Simulation summary

r²SCAN run on Ca1 Ga1 Ir1 Sn1 (#36), As_Sn, 1 out of 8 finished: density of states within about 0.4 eV of the Fermi level = 0.413 states/eV per atom
r²SCAN run on ScRhAu2 (I-4m2), (100) surface, 8.1 Å film finished: surface energy = 1.62 J/m2
r²SCAN run on Cu2 In1 Sc3 (#123) finished: density of states within about 0.4 eV of the Fermi level = 0.733 states/eV per atom
r²SCAN run on Hf2ZrTiSi8 (C222) finished: formation energy = -0.49 eV/atom
rVV10 run on scandium bromide (#148), 2D sheet, number of layers: 1 finished: ionization energy = 7.26 eV
HSE run on Cd1 Ge1 O6 Te1 (#149), neutral Teᵢ, 27-atom simulation cell finished: largest shift of a host atom = 1.308 Å
HSE run on Ga1 Ni1 V1 (#194), neutral Ga_Ni, 36-atom simulation cell finished: density of states within about 0.4 eV of the Fermi level = 0.561 states/eV per atom
rev-vdW-DF2 run on Hf2 S7 Se1 Sn1 Zr1 (#1) finished: volume = 23.3 Å³/atom
HSE run on B2 IrAl (#221) finished: density of states within about 0.4 eV of the Fermi level = 0.182 states/eV per atom
HSE run on Au2 Pd9 Zr1 (#123) finished: density of states within about 0.4 eV of the Fermi level = 0.534 states/eV per atom
rev-vdW-DF2 run on AgCuZnGeTe4 (I-4) (remark: doubtful: it includes the strain energy of another functional's geometry) finished: formation energy = -0.18 eV/atom
r²SCAN run on Hg1 Mg1 Se2 (100) (#33), 7.4 Å thick film finished: ionization energy = 6.08 eV
HISS run on Al4 Pt3 Rh1 (#146), Zn_Al (next to 6 Al, 5 Pt and 2 Rh), 1 out of 16 finished: density of states within about 0.4 eV of the Fermi level = 0.356 states/eV per atom
HSE run on Ba1 Nb7 O9 (#123), Cd_Nb (site 3 of 3), Cd doping level: 7.14% finished: density of states within about 0.4 eV of the Fermi level = 0.183 states/eV per atom
HSE03 run on ZrS2I2 (P-1), neutral S vacancy (site 1 of 2), 30-atom cell finished: calculated widest gap near the Fermi level = 1.873 eV, calculated gap between filled and empty levels = 1.873 eV
r²SCAN run on Ag5 Al1 (#123), neutral Vac_Ag (site 3 of 3), 24-atom simulation cell finished: mean outward shift of the defect site's first shell of neighbours = -0.026 Å, largest shift of a host atom = 0.048 Å